DFT results

When MoF6 adsorbed on a full inhibitor layer of ethanol (bound by EtOH → C2H5O* + ½ H2; 5.9 per nm²) on bare Mo(110) slab (1.54 nm² supercell) is calculated with r²SCAN+rVV10 (remark: not checked against measurements; the adsorbed precursor is ionized, so this holds only at about one per cell), the molecular adsorption energy, E(surface + molecule) − E(surface) − E(molecule) is -2.45 eV.

We ran transition-state theory on r²SCAN+rVV10 on the reaction O-[C3H9Si]* + MoCl5 → O-MoCl4* + [C3H9Si]Cl at a full inhibitor layer of (dimethylamino)trimethylsilane (bound by SiMe3(NMe2) + H* → SiC3H9* + C2H7N; 2.5 per nm²), less one molecule per cell, on hydroxylated α-cristobalite SiO2(101) (4.9 single silanols/nm²) (supercell area 1.63 nm², p_gas = 10 Pa) (remark: not checked against measurements; an unconfirmed saddle; with estimated vibrations) and found that its log₁₀ of the Arrhenius prefactor for the surface reaction starting from the adsorbed state, in s⁻¹, at 400 °C is 10.7 and its log k (base 10, k in s⁻¹) for the surface reaction from the adsorbed state at 400 °C is -8.5.

When the reaction O-[C3H9Si]* + Hf(NMe2)4 → O-Hf(NMe2)3* + [C3H9Si]NMe2 (Hf(NMe2)4 = tetrakis(dimethylamido)hafnium) at a full inhibitor layer of (dimethylamino)trimethylsilane (bound by SiMe3(NMe2) + H* → SiC3H9* + C2H7N; 2.3 per nm²) on hydroxylated rutile SnO2(110) (4.7 terminal and 4.7 bridging OH per nm²) (supercell area 1.29 nm², p_gas = 10 Pa) is calculated with transition-state theory on rev-vdW-DF2//r²SCAN+rVV10 (remark: not checked against measurements; a higher saddle may lie on the way; an electron may have moved between the precursor and the surface; an unconfirmed saddle; may be too low, as electrons probably enter the slab's coarsely sampled conduction band; other bonds change too; sensitive to the slab's thickness; the true top may be higher; with estimated vibrations), the log₁₀ of the net reaction rate per surface site (s⁻¹) at 150 °C, side reactions ignored is -21.6, the log₁₀ of the net reaction rate per surface site (s⁻¹) at 250 °C, side reactions ignored is -18.5 and the log₁₀ of the net reaction rate per surface site (s⁻¹) at 350 °C, side reactions ignored is -16.4.

We ran transition-state theory on optB88-vdW//r²SCAN+rVV10 on the reaction O-H* + SiMe2(C2H4CF3)(NMe2) → O-SiMe2(C2H4CF3)* + HNMe2 (SiMe2(C2H4CF3)(NMe2) = (dimethylamino)dimethyl(3,3,3-trifluoropropyl)silane) on a-HfO2 slab with 6.7 surface OH per nm² (supercell area 1.19 nm², p_gas = 10 Pa) (remark: r2SCAN+rVV10 missed its lab check on sticking probabilities; a higher saddle may lie on the way; an upper limit; one patch of a glass that a learned potential made) and found that its k_B T² d ln k/dT for the reaction from the adsorbed state at 250 °C is 0.91 eV, its log k (base 10, k in s⁻¹) for the surface reaction from the adsorbed state at 250 °C is 3.4 and its log10 of the probability of reaction per gas-surface collision at 250 °C is -4.3.

We ran optB88-vdW//r²SCAN+rVV10 on the reaction Mo(PhEt)2 → C16H19Mo* + H* (by C-H scission; Mo(PhEt)2 = bis(ethylbenzene)molybdenum) on clean C54-TiSi2(001) surface (1.57 nm² supercell) (remark: r2SCAN+rVV10 missed its lab check on barriers; a higher saddle may lie on the way; crowded by its periodic images; the adsorbed molecule has a nearly broken bond; the slab has a lower form) and found that its E_a from the adsorbed state is 0.32 eV.

We ran r²SCAN+rVV10 on the reaction MoO2Cl2 → MoO2Cl2* (between the inhibitors) at a full inhibitor layer of p-toluidine (bound by toluidine → C7H8N* + ½ H2; 5.6 per nm²), less one molecule per cell, on TiN(100) (clean surface) (1.78 nm² supercell) (remark: not checked against measurements) and found that its ΔE_rxn (separated reactants → adsorbed products) is -2.84 eV.

We ran optB88-vdW//r²SCAN+rVV10 on tricarbonyl(trimethylenemethane)ruthenium adsorbed on a full inhibitor layer of isopropanol (bound by iPrOH → C3H7O* + ½ H2; 3.4 per nm²), less one molecule per cell, on bare Cu(111) slab (1.48 nm² supercell) (remark: not checked against measurements; it binds more strongly between the inhibitors; the inhibitors move aside, over an unknown barrier) and found that its molecular adsorption energy, E(surface + molecule) − E(surface) − E(molecule) is 0.03 eV.

We ran r²SCAN+rVV10 on H2O adsorbed on a full inhibitor layer of benzenethiol (bound by PhSH → C6H5S* + ½ H2; 2.0 per nm²) on bare W(110) (1.48 nm² cell) (remark: this method missed its lab check on layers' densities and losses) and found that its molecular adsorption energy, E(surface + molecule) − E(surface) − E(molecule) is -0.35 eV.

When the reaction MoCl5 → MoCl4* + Cl* at a full inhibitor layer of butanethiol (bound by BuSH → C4H9S* + ½ H2; 6.5 per nm²) on NiAl(110) (clean surface) (0.92 nm² supercell) is calculated with rev-vdW-DF2//r²SCAN+rVV10 (remark: not checked against measurements; a higher saddle may lie on the way; a surface atom is drawn up, over an unknown barrier; an unconfirmed saddle; the adsorbed precursor is ionized, so this holds only at about one per cell; the inhibitors move aside, over an unknown barrier), the E_a from the adsorbed state is 1.94 eV.

We ran optB88-vdW//r²SCAN+rVV10 on (cyclopentadienyl)tris(dimethylamido)hafnium adsorbed on a full inhibitor layer of benzotriazole (bound by benzotriazole → C6H5N3*; 1.9 per nm²) on bare Ru(0001) slab (1.57 nm² supercell) (remark: not checked against measurements) and found that its molecular adsorption energy, E(surface + molecule) − E(surface) − E(molecule) is -1.26 eV.

We ran transition-state theory on rev-vdW-DF2//r²SCAN+rVV10 on the reaction [C6H6N]* + MoCl5 → Cl* + [C6H6N]MoCl4 at a full inhibitor layer of aniline (bound by aniline + OH* → C6H6N* + H2O; 3.3 per nm²), less one molecule per cell, on hydroxylated hexagonal La2O3(0001), with 10.0 OH per nm² (1.20 nm² cell, gas at 10 Pa) (remark: not checked against measurements; in the adsorbed product the ligand only bridges to the surface; the adsorbed precursor is ionized, so this holds only at about one per cell; the slab has a lower form; the surface has many forms, and lower ones may exist; with estimated vibrations) and found that its log₁₀ of the net reaction rate per surface site (s⁻¹) at 250 °C, side reactions ignored is 4.1, its log₁₀ of the net reaction rate per surface site (s⁻¹) at 400 °C, side reactions ignored is 3.9 and its log₁₀ of the net reaction rate per surface site (s⁻¹) at 550 °C, side reactions ignored is 3.3.

When H2 adsorbed on Cu2O(100) with 5.6 bridging OH per nm² (a model of copper's native oxide), carrying the product of O-H* + MoO2(acac)2 → O-MoO2(acac)* + Hacac (1.43 nm² supercell) is calculated with transition-state theory on r²SCAN+rVV10 (remark: not checked against measurements; the precursor's own reaction is doubtful), the Arrhenius E_des for intact molecular desorption at 250 °C is 0.02 eV, the log10(ν_des / s⁻¹) for desorption of the intact molecule at 250 °C is 13.2, the log10 k_des (k_des in s⁻¹) for desorption of the intact molecule at 150 °C is 12.9, the log10 k_des (k_des in s⁻¹) for desorption of the intact molecule at 250 °C is 13.0, the log10 k_des (k_des in s⁻¹) for desorption of the intact molecule at 350 °C is 13.0 and the log10 k_des (k_des in s⁻¹) for desorption of the intact molecule at 450 °C is 13.0.

When tetrakis(dimethylamido)zirconium adsorbed on a full inhibitor layer of butanethiol (bound by BuSH + OH* → C4H9S* + H2O; 3.0 per nm²) on hydroxylated m-ZrO2(-111) with 4.5 bridging OH/nm² (1.33 nm² supercell) is calculated with ωB97M-V//r²SCAN+rVV10 (remark: not checked against measurements), the molecular adsorption energy, E(surface + molecule) − E(surface) − E(molecule) is -1.31 eV.

We ran optB88-vdW//r²SCAN+rVV10 on Si3H8 adsorbed on Si0.5Ge0.5(100)-(2×1) with the dangling bond of each dimer atom saturated by one Cl (1.22 nm² supercell) (remark: not checked against measurements; one random arrangement of the alloy) and found that its molecular adsorption energy, E(surface + molecule) − E(surface) − E(molecule) is -0.46 eV.

When (cyclopentadienyl)tris(dimethylamido)hafnium adsorbed on a-InGaZnO4 slab with 6.9 surface OH per nm² (1.16 nm² supercell) is calculated with r²SCAN+rVV10 (remark: one patch of a glass that a learned potential made; the slab has a lower form), the dipole moment change per cell upon adsorption (positive end outward = positive) is 0.34 e Å, the ZPE correction to E_ads is 0.12 eV and the harmonic entropy change of adsorption, ΔS_ads(250 °C, 1 bar) is -287 J/(mol K).

When the reaction MoO2Cl2 → MoOCl2* + O* at a full inhibitor layer of aniline (bound by aniline → C6H6N* + ½ H2; 3.0 per nm²) on bare Rh(111) slab (supercell area 0.99 nm², p_gas = 10 Pa) is calculated with transition-state theory on rev-vdW-DF2//r²SCAN+rVV10 (remark: not checked against measurements; an unconfirmed saddle; its electronic state is in doubt; r2SCAN+rVV10's magnetism here may be an artefact; with estimated vibrations), the log k (base 10, k in s⁻¹) for the surface reaction from the adsorbed state at 400 °C is 2.1.

We ran optB88-vdW//r²SCAN+rVV10 on the reaction SiMe3(NMe2) → SiMe3* + NMe2* (SiMe3(NMe2) = (dimethylamino)trimethylsilane) on bare cubic TaN(100), distorted (1.54 nm² cell) (remark: r2SCAN+rVV10 missed its lab check on barriers; a structure isn't fully relaxed; its electronic state is in doubt; the ideal slab's distortion is peculiar to this cell; the saddle may be that of another motion) and found that its E_a from the adsorbed state is 0.39 eV and its transition-state level, with the zero of energy at the separated reactants is -0.84 eV.

We ran r²SCAN+rVV10 on the reaction Si-H* + GeCl4 → Si-Cl* + GeHCl3 on (110) face of silicon in which every outermost atom carries one hydrogen atom (1.25 nm² supercell) and found that its Si-Cl distance of the bond formed in the reaction, in the product geometry is 2.09 angstrom.

We ran rev-vdW-DF2//r²SCAN+rVV10 on the reaction Hf(OiPr)4 → Hf(OiPr)3* + OiPr* (Hf(OiPr)4 = tetraisopropoxohafnium) on bare Pt(111) (1.67 nm² cell) (remark: not checked against measurements; its electronic state is in doubt) and found that its ΔE_rxn (separated reactants → adsorbed products) is -1.60 eV.

When the reaction CoCp(CO)2 → Co(C5H5)(CO)* + CO* (CoCp(CO)2 = dicarbonyl(cyclopentadienyl)cobalt) at a full inhibitor layer of acetylacetone (enol) (bound by Hacac → C5H7O2* + ½ H2; 2.7 per nm²) on bare Co(0001) (1.47 nm² cell) is calculated with optB88-vdW//r²SCAN+rVV10 (remark: not checked against measurements; the inhibitors move aside, over an unknown barrier), the ΔE_rxn (separated reactants → adsorbed products) is -1.49 eV.

When the reaction O-H* + Mo(C6H6)2 → O-Mo(C6H6)(C6H6·H)* on a-TiO2 slab with 4.1 surface OH per nm² (1.46 nm² supercell) is calculated with rev-vdW-DF2//r²SCAN+rVV10 (remark: r2SCAN+rVV10 missed its lab check on barriers; a lower path may exist; a structure isn't fully relaxed; one patch of a glass that a learned potential made; the path was followed in a higher electronic state), the transition-state level, with the zero of energy at the separated reactants is 0.38 eV.

We ran rev-vdW-DF2//r²SCAN+rVV10 on the reaction O-H* + Ta(NMe2)5 → O-Ta(NMe2)4* + HNMe2 (Ta(NMe2)5 = pentakis(dimethylamido)tantalum) on amorphous-like RuO2 layer on Ru(0001) with 3.8 surface OH per nm² (modelling Ru's native oxide) (1.57 nm² supercell) (remark: not checked against measurements; its electronic state is in doubt; one patch of a glass that a learned potential made) and found that its ΔE_rxn (separated reactants → adsorbed products) is -2.37 eV, its ΔE_rxn (separated reactants → separated products) is -1.74 eV, its E(separated products) − E(separated reactants), with the surface annealed is -2.26 eV and its energy cost of desorbing the volatile by-product is 0.63 eV.

When the initial uptake of SiCl4 with no inhibitor on bare buckled-dimer Ge(100)-p(2×2) vs a-SiO2 (4.1 OH/nm²) (precursor pressure at the surface 10 Pa) is calculated with transition-state theory on optB88-vdW//r²SCAN+rVV10 (no better than guessing on published processes) (remark: r2SCAN+rVV10 missed its lab check on sticking probabilities; first steps on ideal surfaces, not a film's selectivity; one patch of a glass that a learned potential made; the limits are for a further step that takes 1 s or no time; the reference surface relaxed to a lower form; the slab has a lower form; this approach missed its lab check on selectivity; uptake on bare Ge may be too low), the log10 relative uptake rate (bare Ge vs. SiO2, 600 °C, lower limit) is 0.4, the upper bound of log₁₀ of the uptake rate on bare germanium relative to SiO2 at 500 °C is 3.9 and the upper bound of log₁₀ of the uptake rate on bare germanium relative to SiO2 at 600 °C is 3.5.

When the reaction N-H* + MoCl5 → N-MoCl4* + HCl on amorphous Si2N2O with surface coverages of 1.7 nm⁻² for NH2, 3.4 nm⁻² for OH and 3.4 nm⁻² for NH (supercell area 1.18 nm², p_gas = 10 Pa) is calculated with transition-state theory on optB88-vdW//r²SCAN+rVV10 (remark: not checked against measurements; its edge-sharing tetrahedra may be unusually reactive; one patch of a glass that a learned potential made; the adsorbed by-product has given its proton to another atom; the slab has a lower form; with estimated vibrations), the Arrhenius desorption energy E_des of the gaseous product, T = 250 °C is 0.78 eV and the 250 °C desorption rate constant of the gaseous product, as log10(k/s⁻¹) is 5.5.